Simulation summary

Compound; Space group; Case; Method; Result
ordered Cd0.5Zn0.5S; No. 26; (010) facet, 20.6 Å slab; HSE; calculated E_gap 2.70 eV
In5GaAs6; P3m1; P substituting for As (site 6 of 6), 1 in 18; r²SCAN; ΔE_sub 0.02 eV